Calculated properties

According to r²SCAN, Mn impurity in AlRu (space group Pm-3m) (chemical-potential range limited by precipitation of the pure elements or by vacancies forming spontaneously, without other compounds as competing phases) (remark: this method missed its lab check; this route is in doubt) has an activation energy for Ru-vacancy-mediated diffusion at equilibrium under Ru-rich conditions, referenced to the most stable site of 4.50 eV, an equilibrium activation energy for diffusion by the Al vacancy mechanism, relative to its most stable site (Ru-rich limit) of 6.51 eV, an equilibrium activation energy for diffusion by the Ru vacancy mechanism, relative to its most stable site (Al-rich limit) of 2.51 eV and an activation energy for Al-vacancy-mediated diffusion at equilibrium under Al-rich conditions, referenced to the most stable site of 10.21 eV.